| compound | functional | remark | result |
|---|---|---|---|
| Ge–Te–Se glass (31 at.% Ge, 56.6 at.% Te and 12.4 at.% Se) | HSE06 hybrid DFT | a learned potential made the glass | computed gap without tail states 1.40 eV |
| germanium silicon tellurium oxide glass (Ge0.27Si0.23Te0.5O2) | r2SCAN+rVV10 | a learned potential made the glass | density 4.569 g/cm³; Young's modulus 50.8 GPa; mean coordination of the cations 4.09; mean bond length 1.826 Å; formation energy -1.67 eV/atom |
| amorphous Zr56La27Hf12Si5 oxide | r2SCAN with HSE06's shift | a learned potential made the glass | computed Tauc gap 5.20 eV; refractive index at 633 nm 2.092 |
| Ge–Si–Sb–S glass (18 at.% Ge, 9 at.% Si, 9 at.% Sb and 64 at.% S) | r2SCAN+D3 | a learned potential made the glass | formation energy -0.368 eV/atom |